Formula; Space group; Case; Method; Remark; Result
VGaO4; C2/m; vanadium-on-Ga antisite defect; r2SCAN with HSE06 band edges; -; emission width at 300 K (hole capture at charge +1) 0.54 eV
wurtzite AlN; P6_3mc; C–Li defect pair (C_N–Li_Al); HSE06; "C_N–Li_Al(+2) has rearranged away from the named sites; C_N–Li_Al can rearrange into a lower defect"; "transition level above valence band (+2/-1) 1.80 eV; transition level below conduction band (+2/-1) 3.80 eV"
YZrAs2; R-3m; (10-14) surface, ending in YZrAs2 over YZrAs2; r2SCAN; -; surface energy 0.7 J/m2
InRu2Y6(101) surface; Immm; top layer Ru, then Y; r2SCAN; -; work function 3.4 eV
PtS2; R-3m; Cl incorporated on the S sublattice; r2SCAN+rVV10 with HSE06 band edges; -; "unpaired electrons (charge +1) 0.00; unpaired electrons (charge 0) 1"
SmOs4B4; P42/n; (100) surface, ending in half a plane of Sm over Os; r2SCAN; -; surface energy 2.5 J/m2
rhodonite (MnSiO3); -; neutral Mn vacancy, 2i, frac. coords. 0.03 0.12 0.15, μ_Mn at the Mn-rich limit; r2SCAN+U; -; formation energy 4.3 eV
pyrite-type MgSe2; -; Br incorporated on the Se sublattice; r2SCAN with HSE06 band edges; -; "transition level above valence band (+1/0) 0.47 eV; transition level below conduction band (+1/0) 2.16 eV; transition level above valence band (0/-1) 1.38 eV; transition level below conduction band (0/-1) 1.26 eV"
anorpiment (As2S3); -; P incorporated on the S sublattice, 2i Wyckoff site with reduced coordinates (0.31, 0.78, 0.62); r2SCAN+rVV10 with HSE06 band edges; -; "transition level above valence band (+1/0) 0.87 eV; transition level below conduction band (+1/0) 1.77 eV; transition level above valence band (0/-1) 1.18 eV; transition level below conduction band (0/-1) 1.46 eV"
Ir2Sr3C(131) surface; C2/c; top layer Sr (out of Ir2Sr3C), then Sr2Ir2C (out of Ir2Sr3C) and Ir2Sr3C; r2SCAN; -; outer atoms move out from slab middle (Sr) -0.46 Å
monoclinic ZrO2; -; Al–Cl defect pair (Al_Zr–Cl_O); HSE06; "the host may rearrange around Al_Zr–Cl_O(+4); the host may rearrange around Al_Zr(+1); the host may rearrange around Cl_O(+3)"; binding energy (positive if they attract) (Al_Zr(+1) + Cl_O(+3) → Al_Zr–Cl_O(+4)) 2.04 eV
TiSr6O8(100) surface; Fm-3m; top layer O, then Sr4O2, from the bulk band edges; r2SCAN; -; electron affinity 0.2 eV